Calculated properties

Q: What does PBE0@PBE give for Li₇TaO₆ (lithium tantalum oxide) (space group R3)?
A: The calculated VBM–CBM gap is 7.1 eV.

Task: estimate the WC result for wurtzite gallium antimonide.
Answer: volume 29 Å^3/atom

Task: estimate the revPBE result for NaNbO₂ (sodium niobium oxide) (space group P6₃/mmc).
Answer: calculated VBM–CBM gap 1.5 eV

Task: estimate the PBE result for CCr₂MoN₂ (space group Amm2).
Answer: volume 9 Å^3/atom

Q: What does r2SCAN give for BaSrHfPbO6 (space group F-43m)?
A: The formation energy from the elements is -2.8 eV/atom.

Q: What does PBE give for Y2SSe2 (space group P-6m2) (on the lattice of La2SSe2)?
A: The harmonic mean of the directional hole effective masses is 0.317 m_e.

Task: estimate the PBEsol result for As₄Ge₃ (space group P6₃/m).
Answer: formation energy from the elements 0.2 eV/atom

Task: estimate the PBE result for delta-ZrH2 (space group Fm-3m) (remark: doubtful: the cell is unstable against strain in DFT).
Answer: elastic modulus C11 87.08 GPa, elastic modulus C12 157.0 GPa and elastic modulus C44 -33.43 GPa

Q: What does HSE06@PBE give for Br₂HNaZn (space group Pmmm) (pressure: 5 GPa)?
A: The calculated VBM–CBM gap is 2.6 eV.

Q: What does SevenNet-0 (machine-learned potential) give for Cs₃CdBr₅ (cesium cadmium bromide) (space group I4/mcm)?
A: The formation energy from the elements is -1.6 eV/atom.

Task: estimate the PBE+SOC result for zirconium monosulfide (space group P4/nmm).
Answer: calculated VBM–CBM gap 0.0 eV
Measurements on ZrS (NaCl type, Fm-3m) find a band gap of 0 eV (a metal, no gap).

Q: What does PBEsol give for Cd₇Ge (cadmium germanide) (space group P4/mmm)?
A: The bulk modulus is 62 GPa.

Q: What does rev-vdW-DF2 give for AsHgI₂N (space group Amm2) (pressure: 3 GPa)?
A: The volume is 27 Å^3/atom.

Task: estimate the PBEsol result for PbCd₂F₆ (lead cadmium fluoride) (space group I4/mmm).
Answer: volume 15 Å^3/atom

Q: What does PET-OMAD-S (machine-learned potential) give for MgSnAs₂ (magnesium tin arsenide) (space group P3m1)?
A: The softest optical mode frequency at q = 0 (negative if unstable) is 46.26 1/cm.

Q: What does PBE give for ordered Sn₀.₅Ge₀.₁Si₀.₄ (space group R3m) (+1% (112̄0) biaxial strain)?
A: The calculated VBM–CBM gap is 0.0 eV.

Q: What does PBEsol give for Cd4SSeTe2 (space group P3m1) (+1.5% biaxial strain in the (0001) plane, other dimensions held) (remark: doubtful: the gap is so narrow that the bands may be crossed or inverted)?
A: The calculated VBM–CBM gap is 0.0 eV.

Task: estimate the PBEsol result for a two-dimensional crystal of ordered ZrSe₁.₇₅S₀.₂₅.
Answer: formation energy from the elements -1.2 eV/atom

Q: What does PBE give for LuAlTa₂O₈ (lutetium aluminum tantalum oxide) (space group P2)?
A: The formation energy from the elements is -3.1 eV/atom.

Q: What does CHGNet 0.3.0 (machine-learned potential) give for MgMnOS (space group Cm)?
A: The bulk modulus is 88 GPa.

Q: What does PET-OMat-S (machine-learned potential) give for ordered Hf₀.₇₅Zr₀.₂₅ (space group Pmm2) (+2.4% (010) biaxial strain)?
A: The volume is 23 Å^3/atom.

Task: estimate the PBE result for KLiTa2O6 (space group R32).
Answer: harmonic mean of the directional hole effective masses 2.178 m_e

Task: estimate the LDA result for strontium zinc tungstate (space group P2₁/c) (under biaxial strain of +2% in the (001) plane, other dimensions fixed).
Answer: mean nearest-neighbour (NN) spacing 2.059 Å, minimum distance from O to its nearest neighbors 1.924 Å and maximum first-shell bond length around oxygen 2.132 Å

Task: estimate the HSE06@PBE result for HfSnS₄ (hafnium tin sulfide) (space group Cm).
Answer: calculated VBM–CBM gap 0.9 eV